Computed values

## single adatom of W at a step of type A (square microfacet) on Os(0001)
r2SCAN+rVV10 results
remark: this method missed its lab check on metal adatoms
adsorption energy of the adatom attached to the step from the lower terrace, free-atom reference (negative = bound): -8.438 eV

## zinc-blende ZnSe, indium–nitrogen defect pair (In<sub>Zn</sub>–N<sub>Se</sub>), charge 0, atom: N with 3 Zn at 1.99 Å and 1 In at 2.12 Å, part of the defect
r2SCAN meta-GGA results
ground-state partial charge on nitrogen from Bader analysis: -1.43 e

## initially clean InP(110) after adsorption of 12.2 Br atoms per nm², reaction Br(g) → Br(surface), surface area of 1.47 nm² per cell
HSE06//r2SCAN+rVV10 results
remark: r2SCAN+rVV10 missed its lab check on metals; a rebuilt layer, which a real surface needn't reach
mean energy change of the reaction on going from zero to this coverage: -2.30 eV

## fluorinated monoclinic HfO2(-111), with 18.3 F per nm², after adding 3.1 HF per nm², one impact of a neutral 25 eV Ar atom, incident along the normal, aimed at a point 0.1 Å from the highest Hf atom, on a line that passes 0.82 Å from F 1.7 Å above the top and 0.10 Å from Hf at the top, slab at 0 K
RPBE on r2SCAN geometries results
remark: not checked against measurements; a longer run might end differently; one trajectory, not a mean
net impact-induced energy change after slab relaxation, counting departed species at rest and taking the unimpacted slab plus free projectile as zero: 0.96 eV

## surface-hydroxylated α-Al<sub>2</sub>O<sub>3</sub>(0001) with bridge-bonded OH at an areal density of 15.3 nm⁻², gain peak (mostly the twist of CH2 bonded to two C; the higher in wavenumber of 2 such) in the infrared difference spectrum (after less before, reacting groups only, field normal to the surface, 20 cm-1 line width) of the step Ru(chd)(CO)3 → Ru(chd)(CO)2* + CO (chd = 1,3-cyclohexadiene), in-plane cell area of 1.4 nm²
r2SCAN+rVV10 results
remark: not checked against measurements; the product may have lower forms
increase in infrared intensity per cell (equivalent single line of the same height): 1.5 km/mol

## amorphous Ga-Zn oxide (Ga:Zn = 1:5), O atom (bonded to 1 Ga and 3 Zn; 3.15 Å from the defect) at an O vacancy holding two H (charge +2; as one H on metal and a hydroxyl; the missing O was bonded to 1 Ga and 3 Zn; nearest metals Ga at 1.7 Å, Zn at 2.1 Å, Zn at 2.1 Å, Zn at 2.3 Å and Zn at 3.4 Å)
HSE06 on r2SCAN geometries results
remark: such values missed their lab check; a learned potential made the glass
oxygen-17 quadrupolar coupling C_Q: 3.11 MHz

## a single Bi adatom at an A step (with a square microfacet) of Zn(0001)
transition-state theory on PBEsol with r2SCAN+rVV10's prefactor results
remark: the same calculation in r2SCAN+rVV10 missed its lab check on barriers; only a scale, as the barrier is under 3 kT
intralayer hop rate per path on the terrace, 100 °C: 6.8e+10 s⁻¹
intralayer hop rate per path on the terrace, 250 °C: 1.6e+11 s⁻¹
intralayer hop rate per path on the terrace, 400 °C: 2.6e+11 s⁻¹

## cation–anion codoped Pca2₁ HfO<sub>2</sub> (La on 6.25% of cation sites, H on 3.12% of anion sites), stress-free, single Hf<sub>30</sub>La<sub>2</sub>O<sub>62</sub>H<sub>2</sub> special quasirandom structure, collective polarization reversal through the Pbcm intermediate with oxygen crossing the cation planes
DFT (PBEsol) results
remark: not checked against measurements
activation barrier for ferroelectric switching: 156.3 meV per formula unit
relative energy of the reversed state (initial state = 0, dopants not redistributed): -0.1 meV per formula unit
switched charge density along c divided by two (P<sub>s</sub>): 66.6 μC cm⁻²

## Ta(110) with 3.3 Cl per nm² on its terrace, etch step *TaOCl2 + *Cl → TaOCl3(g) (the Ta is an adatom, and takes Cl from the terrace), 1.23 nm² cell
transition-state theory on r2SCAN+rVV10 results
remark: not checked against measurements; the products lie above the transition state
log10 of the first-order rate constant k (s⁻¹) for crossing the barrier at 25 °C: -2.8
log10 of the first-order rate constant k (s⁻¹) for crossing the barrier at 250 °C: 3.8
log10 of the first-order rate constant k (s⁻¹) for crossing the barrier at 600 °C: 7.3

## CH<sub>3</sub> on Ir(111) with 9.7 preadsorbed O atoms per nm², in-plane cell area 1.03 nm²
rev-vdW-DF2 results
remark: the layer rearranges into a higher form than its reference, and a lower one may exist; the search may have missed a lower arrangement of the layer
adsorbate net charge from Bader charge analysis: -0.03 e
Δφ on adsorption: -0.17 eV
wavenumber of the stiffest harmonic adsorbate mode: 3046 1/cm

## alpha-quartz silicon dioxide in P3<sub>2</sub>21, nitrogen–lithium defect pair (N<sub>O</sub>–Li<sub>i</sub>), charge -1, spin 1/2, about C1 symmetry, nucleus: Si with 4 O at 1.60 to 1.62 Å, 3.14 Å from the atom with the most spin
DD-PBE0 on HSE06 geometries results
remark: this charge is never the stable one
local spin population from Voronoi analysis: 0.006 electrons

## a-In-Ga-O (cation ratio In:Ga = 1:5), O atom (bonded to 3 Ga; to 1 In and 2 Ga without the defect; 2.10 Å from the defect) at an O vacancy holding one H (charge -1; as H on metal; the missing O was bonded to 3 Ga; nearest metals Ga at 1.8 Å, Ga at 1.8 Å, Ga at 2.6 Å, Ga at 3.4 Å and Ga at 3.5 Å)
LAK on r2SCAN geometries results
remark: such values missed their lab check; a learned potential made the glass; metals trap two of the electrons, and in HSE06 such forms are almost never as stable as charge +1; includes a lasting rearrangement of the glass
oxygen-17 quadrupolar coupling C_Q: 4.22 MHz

## the reaction Si2Cl6* → SiCl2SiCl3* + Cl* on Si-terminated C54-TiSi2(111) precovered with 8.8 Si per nm², 1.36 nm² cell
harmonic transition-state theory on rev-vdW-DF2 results
remark: this method missed its lab check on clean surfaces' barriers; DFT didn't follow the whole path
log10 of the rate constant of the forward reaction in s⁻¹ at 200 °C: 7.4
log10 of the rate constant of the forward reaction in s⁻¹ at 300 °C: 8.2
log10 of the rate constant of the forward reaction in s⁻¹ at 400 °C: 8.8
log₁₀(k_−1/s⁻¹), reverse step, per site with θ = 1 for each reacting adsorbate, T = 300 °C: 2.3
reactive sticking coefficient at 300 °C (log10): -4.5

## reaction Ti(C6H6)2* → Ti(cyclo[CCHCHCHCHCH])(C6H6)* + H* on N/Ti-terminated TiN(100)
harmonic transition-state theory on RPBE//rev-vdW-DF2 results
remark: the barrier may be too low, as DFT didn't follow the whole path; the reactant is unbound in this method, so this means little
log10 of the rate constant of the forward reaction in s⁻¹ at 200 °C: 3.2
log10 of the rate constant of the forward reaction in s⁻¹ at 300 °C: 4.8
log10 of the rate constant of the forward reaction in s⁻¹ at 400 °C: 6.0

## a Si vacancy near the interface of HfO2/SiO2 on Si(110), 0.8 Å into the Si from interface 1, the upper (110) face of Si against SiO2, at a site bonded to 1 O + 3 Si
TASK results
remark: one site in one model; one charge is only metastable; includes a wider rearrangement of the stack; the same calculation in HSE06 missed its lab check
+2/+1 CTL with respect to the VBM of Si: -0.33 eV
+2/0 CTL with respect to the VBM of Si: -0.69 eV
+1/0 CTL with respect to the VBM of Si: -1.06 eV

## Si dangling bond (backed by three O) with added SH near the interface of nitrided SiO2 on Si(001), 5.9 Å into the a-SiO<sub>2</sub> from interface 1
r2SCAN meta-GGA results
remark: one site in one model; shallow levels aren't counted; a lower structure may be missing
charge state of lowest formation energy over the whole Si band gap: 0.00 e

## Cl-modified MgO(100) (O → 2 Cl, 0.7 per nm²), initially bare, recoil ejection of Mg from the surface, Mg kicked along the outward surface normal with 12.66 eV, bonded by 4 Mg-O and 1 Mg-Cl bonds, 2.45 Å beneath the topmost atom, 1.41 nm² supercell, T = 0 K, single trajectory
r2SCAN molecular dynamics results
peak restoring force on Mg: 4.54 eV/Å
height of the Mg atom above its initial position when the force peaks: 1.79 angstrom
ejection angle from the surface normal as the Mg clears the surface: 7 deg
surface-parallel component of the Mg kinetic energy at escape: 0.02 eV
substrate kinetic energy as the magnesium atom escapes from the surface: 0.78 eV
max. displacement in the slab as the Mg gets clear: 0.58 angstrom

## one Hf atom on a substrate-free 1H-MoTe<sub>2</sub> single layer with an isolated Te vacancy in the upper atomic plane of Te, as adsorbed, incident from above
r2SCAN+rVV10 results
net Bader charge of Hf: 1.17 e
μ_Hf (Hirshfeld): 0.00 Bohr magnetons
net spin moment: 0.0 Bohr magnetons
shortest Hf-Mo distance: 2.70 angstrom

## interstitial H in amorphous In-Mg oxide (In:Mg = 5:1), charge +1, as a hydroxyl whose O is bonded to In at 2.14 Å, In at 2.20 Å, with the next O 1.63 Å from H
r2SCAN meta-GGA results
remark: a learned potential made the glass; this method's wavenumbers just missed their lab check
harmonic O-H stretching frequency: 3005 1/cm
O–H bond length: 1.000 angstrom
H Bader charge: 0.61 e

## SiO<sub>2</sub> on Si<sub>0.5</sub>Ge<sub>0.5</sub>(001) pseudomorphic to Si, Si dangling bond (backed by two Si and one Ge, a model of the Pb1 centre) near the interface, 1.0 Å into the Si0.5Ge0.5 from interface 1, total charge 0, reaction: Si-H → bare Si + H on a nearby anion
r2SCAN + harmonic transition-state theory results
remark: one path at one site in one model; only H's modes are counted, with one too many at the saddle; no tunnelling; the same calculation in HSE06 missed its lab check
k<sub>f</sub>,H/k<sub>f</sub>,D at 125 °C: 0.6
k<sub>f</sub>,H/k<sub>f</sub>,D at 400 °C: 0.8
deuterium kinetic isotope effect (k<sub>H</sub>/k<sub>D</sub>) for the backward reaction at 125 °C: 1.2
deuterium kinetic isotope effect (k<sub>H</sub>/k<sub>D</sub>) for the backward reaction at 400 °C: 1.1

## β-silicon nitride in P6<sub>3</sub>/m, rhodium interstitial defect, q = +1, S = 1, approximate S<sub>6</sub> symmetry
r2SCAN on HSE06 geometries results
total spin population on the N atoms: 0.40 electrons
total spin population on the Rh atoms: 1.60 electrons
total spin population on the Si atoms: 0.00 electrons

## a-WO<sub>3</sub>, reaction W-O + HF → W-F + H-O of one molecule with one W-O bond, scission of a representative 1.93 Å bond, with 6 O around the attacked tungsten and 2 W subtending 109° at the leaving oxygen
r2SCAN on r2SCAN+rVV10 geometries results
remark: not checked against measurements; a learned potential made the glass; its cells are open ones, with large voids; the search is unsure in glasses with a metal
reactant complex energy with respect to the isolated molecule and the empty glass: -0.35 eV

## Mn3/Pt(111), most stable cluster geometry obtained, surface reaction not included
r2SCAN+rVV10 results
remark: this method missed its lab check; the program warned about an electronic state
per-atom dissociation energy of the supported cluster into isolated adatoms: -0.07 eV
single-atom removal energy, referenced to an isolated adatom on the surface: -0.02 eV
mean adsorption energy per atom relative to free atoms (positive = exothermic): 4.21 eV

## gas-phase reaction Al(CH3)Cl2 → AlCl + CH3Cl
transition-state theory on CCSD(T)//PBE0-D3(BJ) with Lindemann falloff results
remark: the same calculation in ωB97M-V missed its lab check on main-group rates
log10 k (s⁻¹) at 300 °C in 100 Pa N<sub>2</sub>: -26.2